Simulation summary

In experiments on GaAs (zincblende, F-43m), the density is 5.31 g/cm³ (300 K). When GaAs (P4/mmm) is calculated with GGA-PBE, the crystallographic density D_x is 5.916 g/cm3, the mean nearest-neighbour distance is 2.753 angstrom, the unit-cell edge length a is 2.753 angstrom, the cell parameter along the c axis is 5.358 angstrom and the mean bond length between the As site and its 12 nearest neighbours is 3.125 angstrom.